an O vacancy near the interface of amorphous SiO2 on amorphous InGaZnO4, 1.6 Å into the amorphous SiO2 from interface 1 by HISS (remark: one site in one model; a metastable level in HSE06; a nearby site is lower; a lower state of another sort isn't counted; the same calculation in HSE06 missed its lab check) => Fermi level above the amorphous InGaZnO4 VBM at which charge states +1 and 0 have equal formation energy 1.82 eV
O-deficient site (V_O) with added N close to the a-Al2O3/a-InGaZnO4 interface, 2.5 Å deep in a-InGaZnO4, measured from interface 2 by HISS (remark: one site in one model; a metastable level in HSE06; includes a wider rearrangement of the stack; the same calculation in HSE06 missed its lab check) => Fermi level above the amorphous InGaZnO4 VBM at which charge states 0 and -1 have equal formation energy 1.89 eV
oxygen vacancy with 2 incorporated hydrogen atoms near the interface of amorphous HfO2 on amorphous InGaZnO4, 5.7 Å deep in a-HfO2, measured from interface 1 by HISS (remark: one site in one model; one charge is only metastable; the same calculation in HSE06 missed its lab check) => Fermi level above the amorphous InGaZnO4 VBM at which charge states +2 and 0 have equal formation energy 4.38 eV